[PBEsol] InCuRhNb (space group F-43m, no. 216), (110) surface, film thickness 6.7 Å: WF = 4.51 eV